First-principles data

1. monoclinic HfO2, Co(Hf), net spin 5 μB at charge 0 and 4 μB at charge -1: HSE06 (remark: the same atoms are lower as another defect; the host also self-traps holes; such energies were too low in their lab check) vertical optical ionization energy, hole to the valence band, initial charge state 0 2.12 eV